RPBE//rev-vdW-DF2 run on reaction Mo((CH3)3CN)2(N(CH3)2)2* + H* → Mo((CH3)3CN)2(N(CH3)2)* + HN(CH3)2* on Mo(321) (remark: this method puts whole depositions too far uphill) finished: ΔE of reaction with adsorbates at infinite separation = -1.60 eV
r²SCAN-D4//ωB97X-D3(BJ) run on the gas-phase dissociative electron attachment e⁻ + Mo(NtBu)2Cl → Mo(NtBu)Cl⁻ + NtBu (remark: not checked against measurements) finished: 0 K thermochemical limit for the reaction = 3.52 eV
LC-ωPBE-D3(BJ)/SMD//B3LYP-D4 with no outer waters run on the aqueous conversion of [Ga(C2H2O2S)(H2O)4]⁺ (octahedral, singlet, ligand bound by 1 carboxyl O and 1 thiol S) to [Ga(C2H2O2S)(H2O)3]⁺ (trigonal bipyramidal, singlet, ligand bound by 1 carboxyl O and 1 thiol S), balanced by liquid water; ligand, in any protonation state: thioglycolate (remark: not checked against measurements) finished: standard free energy change ΔG° at 25 °C = 1.7 kJ/mol
r²SCAN+rVV10 run on bare bixbyite In2O3(111) (remark: a thin slab's edges, which may be those of its other face) finished: energy of the top of the valence band relative to the vacuum level = -6.50 eV, energy of the bottom of the conduction band, with the vacuum level as zero = -5.09 eV
RPBE//r²SCAN+rVV10 run on TiN(111), with a full layer of O in the places of the next N, and H on one O in three, bis(cyclopentadienyl)dihydridomolybdenum adsorbed, 0.93 nm² cell (remark: not checked against measurements) finished: energy change on adsorption of the intact molecule (negative if bound) = 0.06 eV
LAK run on orthorhombic BaZn5 (space group Cmcm, no. 63), r2SCAN structure, axes c < b < a finished: ρλ along the a axis at constant λ = 25.6 ×10⁻¹⁶ Ω m², ρ₀λ product along b (constant mean free path approximation) = 19.9 ×10⁻¹⁶ Ω m², (ρ₀λ)_c, constant mean free path = 15.4 ×10⁻¹⁶ Ω m², ρλ product (constant mean free path, from the direction-averaged conductivity) = 19.4 ×10⁻¹⁶ Ω m²
B2GP-PLYP-D3(BJ)//ωB97X-D3(BJ) run on polar dissociation of an isolated Ga(OH)3 molecule to Ga(OH)2⁺ and OH⁻ by electron impact (remark: not checked against measurements) finished: 0 K thermochemical limit for the reaction = 10.35 eV
a collision-limit estimate on PBE0-D3(BJ) run on gas-phase reaction NbF5(SMe2) → NbF5 + Me2S (remark: not checked against measurements) finished: upper-limit estimate of log10(k_∞ / s⁻¹) at T = 200 °C = 8.6, upper-limit estimate of log10(k_∞ / s⁻¹) at T = 300 °C = 10.2, upper-limit estimate of log10(k_∞ / s⁻¹) at T = 400 °C = 11.3